Simulation summary

## bare Mo(110), ordered monolayer of the thiol C6H5F9S (R-SH → RS* + ½ H2, R = 1H,1H,2H,2H-perfluorohexyl), 2.38 molecules per nm², 1 per cell
optB88-vdW on rev-vdW-DF2 geometries results
remark: not checked against measurements; noisy by about 0.05 eV
Φ_bare: 4.85 eV

## pristine Cu(111), ordered monolayer of the thiol C11H24S (R-SH → RS* + ½ H2, R = undecyl), grafting density 3.64 molecules/nm², 1 per simulation cell
r²SCAN+rVV10 on rev-vdW-DF2 geometries results
remark: not checked against measurements
Φ_bare: 4.95 eV

## pristine Au(111), ordered monolayer of the thiol C4H10S (R-SH → RS* + ½ H2, R = butyl), grafting density 4.58 molecules/nm², 1 per simulation cell
rev-vdW-DF2 results
remark: not checked against measurements; without the herringbone reconstruction
Φ_bare: 5.44 eV

## bare W(110), ordered monolayer of the thiol C12H23F3S (R-SH → RS* + ½ H2, R = 12,12,12-trifluorododecyl), 4.72 molecules per nm², 1 per cell
optB88-vdW on rev-vdW-DF2 geometries results
remark: not checked against measurements; noisy by about 0.05 eV
Φ_bare: 5.07 eV